We ran r2SCAN+rVV10 on Hf2W7 in P-3m1 and found that its average DOS within approximately ±0.2 eV of the Fermi level is 0.698 states/eV per atom. We ran GGA-PBEsol on Ir3 La2 Ni1 P4 in #115 (shear strain of +3.6% between the [110] and [001] directions) and found that its average DOS within approximately ±0.2 eV of the Fermi level is 0.570 states/eV per atom, its energy relative to the unstrained structure is 6.228 meV/atom and its τ_shear is 3.341 GPa. When Cu3 Ti4 in #139 (keeping the Ti4Ag3 lattice) is calculated with GGA-PBEsol, the average DOS within approximately ±0.2 eV of the Fermi level is 0.792 states/eV per atom. We ran LDA on Rh1 Ti1 in #123 (shear strain of +3% between the [100] and [001] directions) and found that its average DOS within approximately ±0.2 eV of the Fermi level is 1.203 states/eV per atom, its avg. Fermi velocity vF is 3.613 10⁵ m/s, its energy relative to the unstrained structure is 2.026 meV/atom and its τ_shear is 1.708 GPa. When Cu1 Zn1 in #59 is calculated with HISS (remark: doubtful: it relaxed to a cell whose proportions differ from the given one's by over 8%), the average DOS within approximately ±0.2 eV of the Fermi level is 0.192 states/eV per atom and the avg. Fermi velocity vF is 14.76 10⁵ m/s. We ran r2SCAN+SOC on SrPdAgAsSb in P4/nmm (on the lattice of SrPdCuAsSb) and found that its average DOS within approximately ±0.2 eV of the Fermi level is 0.343 states/eV per atom. We ran LDA on S2 Se4 Ti1 Zr2 in #156 and found that its average DOS within approximately ±0.2 eV of the Fermi level is 0.157 states/eV per atom. We ran PBEsol+SOC on CrFeCo4Al2 in R-3m and found that its average DOS within approximately ±0.2 eV of the Fermi level is 0.609 states/eV per atom, its highest spin moment of any atom is 2.693 μ_B and its largest absolute orbital contribution to an atom's magnetic moment is 0.051 μ_B. We ran r²SCAN on Pd1 Pt1 Si2 in #99 and found that its average DOS within approximately ±0.2 eV of the Fermi level is 0.178 states/eV per atom and its avg. Fermi velocity vF is 7.733 10⁵ m/s. We ran LDA on C2 In1 Nb4 Sn1 in #187 and found that its average DOS within approximately ±0.2 eV of the Fermi level is 0.489 states/eV per atom. We ran BLYP on W2 Zr3 in #139 (keeping the Ta3W2 lattice) and found that its average DOS within approximately ±0.2 eV of the Fermi level is 1.464 states/eV per atom. We ran GGA-PBEsol on Hf1 Mo3 N4 in #12 (-3% axial strain in the [001] direction) and found that its average DOS within approximately ±0.2 eV of the Fermi level is 0.357 states/eV per atom, its energy relative to the unstrained structure is 13.16 meV/atom and its uniaxial normal stress (compression negative) is -14.09 GPa. We ran rev-vdW-DF2 on Ge2 Ti2 W1 in #127 and found that its average DOS within approximately ±0.2 eV of the Fermi level is 0.408 states/eV per atom. When Ba1 O6 Ru2 Sr1 in #44 is calculated with LDA, the average DOS within approximately ±0.2 eV of the Fermi level is 0.709 states/eV per atom, the spin polarization near EF is 1.64 % and the highest spin moment of any atom is 0.888 μ_B. When Cu1 Mg2 Zr1 in #123 is calculated with GGA-PBEsol, the average DOS within approximately ±0.2 eV of the Fermi level is 0.696 states/eV per atom, the avg. Fermi velocity vF is 4.876 10⁵ m/s and the total-energy difference E − E_I4/mmm is 83.75 meV/atom. When NiCo6Ag in P4/mmm is calculated with GGA-PBEsol, the average DOS within approximately ±0.2 eV of the Fermi level is 1.188 states/eV per atom, the spin polarization near EF is -74.95 %, the highest spin moment of any atom is 1.669 μ_B, the MAE per atom (> 0 for easy axis) is -0.032 meV/atom, the uniaxial magnetocrystalline anisotropy constant Ku (positive for easy axis) is -0.455 MJ/m³ and the mL (most magnetic element) is 0.082 μ_B. We ran BEEF-vdW on RuWO4 in Cmmm and found that its average DOS within approximately ±0.2 eV of the Fermi level is 0.489 states/eV per atom. When In1 Ni3 Sn3 in #8 (keeping the Ni3PdSn3 lattice) is calculated with optPBE-vdW, the average DOS within approximately ±0.2 eV of the Fermi level is 0.422 states/eV per atom. We ran optB88-vdW on Au2 La1 Pb1 Zn1 in #129 and found that its average DOS within approximately ±0.2 eV of the Fermi level is 0.304 states/eV per atom. We ran r²SCAN on C4 Hf5 S1 in #166 and found that its average DOS within approximately ±0.2 eV of the Fermi level is 0.403 states/eV per atom. When AsS in Fm-3m is calculated with r2SCAN+rVV10 (remark: doubtful), the average DOS within approximately ±0.2 eV of the Fermi level is 0.595 states/eV per atom. We ran r2SCAN-L on PdCu in R-3m (at 9 GPa) and found that its average DOS within approximately ±0.2 eV of the Fermi level is 0.447 states/eV per atom and its avg. Fermi velocity vF is 6.491 10⁵ m/s. We ran rev-vdW-DF2 on Se1 Te5 Ti3 in #156 and found that its average DOS within approximately ±0.2 eV of the Fermi level is 0.490 states/eV per atom. We ran r²SCAN on NaCl-type mercury oxide and found that its average DOS within approximately ±0.2 eV of the Fermi level is 0.375 states/eV per atom and its avg. Fermi velocity vF is 3.023 10⁵ m/s.